Computed values

When a C atom (in C6H10; bonded to 2 C, and to N of the surface) of reacted 3-hexyne (inserted into a surface Si-N bond) on amorphous Si3N4 with 4.3 NH2 and 4.3 NH per nm² (coverage 0.86 per nm²) is calculated with r²SCAN+rVV10 (remark: one small patch, and a learned potential made the glass; the surface is metastable, as it has a lower form; other products may be lower), the smallest bonded C–C distance is 1.35 Å, the longest C–C bond is 1.51 Å, the bond length between adsorbate C and surface N is 1.38 Å and the vertical distance above the highest heavy atom of the adsorbate-free surface is 0.3 Å.
When a C atom (bonded to 2 C and F; one of 2 alike) of intact adsorbed hexafluorobutadiene on bare (0001) surface of α-Al$_{2}$O$_{3}$ (θ = 0.73 nm⁻²) is calculated with r²SCAN+rVV10, the smallest bonded C–C distance is 1.34 Å, the longest C–C bond is 1.51 Å, the C-F bond distance is 1.44 Å and the vertical distance above the highest heavy atom of the adsorbate-free surface is 2.1 Å.
When a C atom (in C9H15Pt; bonded to 3 C and Pt, and to Ru of the surface) of the adsorbed product of the step Pt(MeCp)Me3 → C9H15Pt* + H* (Pt(MeCp)Me3 dissociates at a C-H bond of the ring's methyl) on (2×2)-O/Ru(0001) (0.25 ML, hcp hollow) (θ = 0.99 nm⁻²) is calculated with r²SCAN+rVV10 (remark: the product may have lower forms), the smallest bonded C–C distance is 1.46 Å, the longest C–C bond is 1.48 Å, the C-Pt bond distance is 2.42 Å, the bond length between adsorbate C and surface Ru is 2.50 Å and the vertical distance above the highest heavy atom of the adsorbate-free surface is 1.3 Å.
We ran r²SCAN+rVV10 on a C atom (in C5H9O2; bonded to 4 C) of reacted tBuCOOH (split into C5H9O2 (on Si) and H (on O)) on dried amorphous SiO2, with strained, exposed Si and 1.4 free OH per nm² (coverage 0.69 per nm²) (remark: one small patch, and a learned potential made the glass; the surface is metastable, as it has a lower form; other products may be lower) and found that its smallest bonded C–C distance is 1.51 Å, its longest C–C bond is 1.54 Å and its vertical distance above the highest heavy atom of the adsorbate-free surface is 2.0 Å.
We ran r²SCAN+rVV10 on a C atom (bonded to 4 C) of intact adsorbed dicobalt hexacarbonyl tert-butylacetylene on Ir(111), with a quarter layer of O in fcc hollows (2×2) (coverage 0.98 per nm²) (remark: at best metastable, as a reacted form is lower) and found that its smallest bonded C–C distance is 1.52 Å, its longest C–C bond is 1.54 Å and its vertical distance above the highest heavy atom of the adsorbate-free surface is 2.9 Å.
We ran r²SCAN+rVV10 on a C atom (bonded to 2 C and N) of intact adsorbed aniline on (110) surface of molybdenum with a 2×1 superstructure of oxygen in threefold hollows at half-monolayer coverage (θ = 0.89 nm⁻²) and found that its smallest bonded C–C distance is 1.39 Å, its longest C–C bond is 1.40 Å, its C-N bond distance is 1.44 Å and its vertical distance above the highest heavy atom of the adsorbate-free surface is 2.0 Å.
When a C atom (in C10H9Ru; bonded to 2 C and Ru, and to 3 Co of the surface) of reacted RuCp2 (split into C10H9Ru (on Co) and H (on Co)) on bare Co(0001) (coverage 1.19 per nm²) is calculated with r²SCAN+rVV10 (remark: other products may be lower), the smallest bonded C–C distance is 1.46 Å, the longest C–C bond is 1.47 Å, the C-Ru bond distance is 2.23 Å, the shortest adsorbate–surface C–Co distance is 2.00 Å, the C-Co bond length to surface (max) is 2.33 Å and the vertical distance above the highest heavy atom of the adsorbate-free surface is 1.7 Å.
We ran r²SCAN+rVV10 on a C atom (bonded to 3 C) of intact adsorbed Pt(MeCp)Me3 on clean TiN(100) surface (θ = 0.86 nm⁻²) (remark: partly dissociated, with a bond stretched by over 18%) and found that its smallest bonded C–C distance is 1.37 Å, its longest C–C bond is 1.49 Å and its vertical distance above the highest heavy atom of the adsorbate-free surface is 2.6 Å.
When a C atom (bonded to 2 C and O, and to Ta of the surface) of intact adsorbed acetylacetone (enol) on bare cubic TaN(100), distorted (coverage 0.65 per nm²) is calculated with r²SCAN+rVV10 (remark: the thin slab distorts; the surface is metastable, as it has a lower form; at best metastable, as a reacted form is lower), the smallest bonded C–C distance is 1.49 Å, the longest C–C bond is 1.52 Å, the C-O bond distance is 1.53 Å, the bond length between adsorbate C and surface Ta is 2.31 Å and the vertical distance above the highest heavy atom of the adsorbate-free surface is 1.5 Å.
We ran r²SCAN+rVV10 on a C atom (bonded to 3 C, and to Ru of the surface) of intact adsorbed Ru(EtCp)2 on clean RuAl(110) surface (θ = 1.00 nm⁻²) (remark: partly dissociated, with a bond stretched by over 18%; at best metastable, as a reacted form is lower) and found that its smallest bonded C–C distance is 1.43 Å, its longest C–C bond is 1.50 Å, its bond length between adsorbate C and surface Ru is 2.35 Å and its vertical distance above the highest heavy atom of the adsorbate-free surface is 2.7 Å.
When a C atom (in C13H17Hf; bonded to 3 C and Hf; one of 2 alike) of the adsorbed product of the step O-H* + Hf(MeCp)2Me(OMe) → O-Hf(MeCp)2Me* + MeOH on hydroxylated monoclinic HfO2(-111), with 2.3 terminal OH and 2.3 bridging OH per nm² (coverage 0.76 per nm²) is calculated with r²SCAN+rVV10 (remark: the product may have lower forms), the smallest bonded C–C distance is 1.41 Å, the longest C–C bond is 1.49 Å, the C-Hf bond distance is 2.61 Å and the vertical distance above the highest heavy atom of the adsorbate-free surface is 2.1 Å.